DFT results

At the r2SCAN level, Ti7CrGa4 (P63/mmc) shows a calculated density of 5.79 g cm⁻³, an energy above the lowest-energy combination of other phases of 52 meV atom⁻¹, a cohesive energy per atom of 4.37 eV/atom and a DOS at EF of 0.40 per eV per atom.
At the r²SCAN+rVV10 level, As4Ni3Ti2 (P-6m2, #187) shows a calculated density of 7.06 g cm⁻³, an energy above the lowest-energy combination of other phases of 104 meV atom⁻¹, a cohesive energy per atom of 4.67 eV/atom and a DOS at EF of 0.56 per eV per atom.
At the r²SCAN+rVV10 level, MnRu2Se5 (P21) shows a calculated density of 7.16 g cm⁻³, an energy above the lowest-energy combination of other phases of 50 meV atom⁻¹ and a cohesive energy per atom of 4.39 eV/atom.
At the r²SCAN+rVV10 level, O6SiSn2 (P2_1/c, #14) shows a calculated density of 5.86 g cm⁻³, an energy above the lowest-energy combination of other phases of 99 meV atom⁻¹ and a cohesive energy per atom of 5.43 eV/atom.
At the r²SCAN+rVV10 level, NbP5Ti3 (P-3m1, #164) shows a calculated density of 4.63 g cm⁻³, an energy above the lowest-energy combination of other phases of 47 meV atom⁻¹, a cohesive energy per atom of 5.47 eV/atom and a DOS at EF of 0.37 per eV per atom.
At the r²SCAN+rVV10 level, O6Tl2U (P321, #150) shows a calculated density of 9.51 g cm⁻³, an energy above the lowest-energy combination of other phases of 70 meV atom⁻¹ and a cohesive energy per atom of 4.93 eV/atom.
At the r2SCAN level, O6RhWY (P2_1/c, #14) shows a calculated density of 7.03 g cm⁻³, an energy above the lowest-energy combination of other phases of 49 meV atom⁻¹ and a cohesive energy per atom of 6.22 eV/atom.
According to r2SCAN, Ge2IrO6 (Pbcn) has a calculated density of 8.26 g cm⁻³, an energy above the lowest-energy combination of other phases of 110 meV atom⁻¹ and a cohesive energy per atom of 4.97 eV/atom.
According to r2SCAN, LaBeGa (P-6m2) has a calculated density of 5.52 g cm⁻³, an energy above the lowest-energy combination of other phases of 120 meV atom⁻¹, a cohesive energy per atom of 3.91 eV/atom and a DOS at EF of 0.70 per eV per atom.
According to r²SCAN+rVV10, NbNi3Se5 (P21/m) (no spin) has a calculated density of 7.07 g cm⁻³, a cohesive energy per atom of 4.40 eV/atom and a DOS at EF of 0.646 per eV per atom.
According to r2SCAN, C2NiW2 (P6_3/mmc, #194) has a calculated density of 13.30 g cm⁻³, an energy above the lowest-energy combination of other phases of 284 meV atom⁻¹, a cohesive energy per atom of 7.02 eV/atom and a DOS at EF of 0.36 per eV per atom.
At the r2SCAN level, MgN2Ti (R-3m, #166) shows a calculated density of 4.26 g cm⁻³, an energy above the lowest-energy combination of other phases of -119 meV atom⁻¹ and a cohesive energy per atom of 5.56 eV/atom.
At the r²SCAN+U level, Fe3GaMg3Ni2O11 (R3m, #160) shows a calculated density of 4.66 g cm⁻³ and an energy above the lowest-energy combination of other phases of 110 meV atom⁻¹.
According to r²SCAN+rVV10, O7WZr2 (P1, #1) has a calculated density of 6.58 g cm⁻³, an energy above the lowest-energy combination of other phases of 29 meV atom⁻¹ and a cohesive energy per atom of 7.21 eV/atom.
At the r²SCAN+rVV10 level, AsInSe3 (Pnma, #62) shows a calculated density of 5.28 g cm⁻³, an energy above the lowest-energy combination of other phases of 55 meV atom⁻¹ and a cohesive energy per atom of 3.11 eV/atom.
According to r2SCAN, O5Y4 (I4cm, #108) has a calculated density of 4.80 g cm⁻³, an energy above the lowest-energy combination of other phases of 35 meV atom⁻¹ and a cohesive energy per atom of 6.96 eV/atom.
According to r2SCAN, Zr4C3 (P2/c) has a calculated density of 6.32 g cm⁻³, an energy above the lowest-energy combination of other phases of 0 meV atom⁻¹, a cohesive energy per atom of 7.45 eV/atom and a DOS at EF of 0.34 per eV per atom.
According to r²SCAN+rVV10, Bi2MgPd (P3m1, #156) has a calculated density of 8.98 g cm⁻³, an energy above the lowest-energy combination of other phases of 48 meV atom⁻¹, a cohesive energy per atom of 3.16 eV/atom and a DOS at EF of 0.35 per eV per atom.
According to r2SCAN, WMoCr2C4 (R-3m) has a calculated density of 9.50 g cm⁻³, an energy above the lowest-energy combination of other phases of 267 meV atom⁻¹, a cohesive energy per atom of 6.20 eV/atom and a DOS at EF of 0.54 per eV per atom.
At the r²SCAN+U level, CrIn2O3 (P-1, #2) shows a calculated density of 6.20 g cm⁻³, an energy above the lowest-energy combination of other phases of 55 meV atom⁻¹ and a DOS at EF of 0.05 per eV per atom.
According to r2SCAN, Fe2GaY6 (Immm, #71) has a calculated density of 5.17 g cm⁻³, an energy above the lowest-energy combination of other phases of 67 meV atom⁻¹, a cohesive energy per atom of 4.22 eV/atom and a DOS at EF of 0.70 per eV per atom.
At the r2SCAN level, AgSiZr2 (P-1, #2) shows a calculated density of 6.96 g cm⁻³, an energy above the lowest-energy combination of other phases of 34 meV atom⁻¹, a cohesive energy per atom of 5.32 eV/atom and a DOS at EF of 0.44 per eV per atom.
At the r²SCAN+rVV10 level, AuGeSe3 (Pbcn, #60) shows a calculated density of 5.92 g cm⁻³, an energy above the lowest-energy combination of other phases of 62 meV atom⁻¹ and a cohesive energy per atom of 3.35 eV/atom.
According to r2SCAN, BCoMo (Pnma, #62) has a calculated density of 9.11 g cm⁻³, an energy above the lowest-energy combination of other phases of 5 meV atom⁻¹, a cohesive energy per atom of 5.90 eV/atom and a DOS at EF of 0.26 per eV per atom.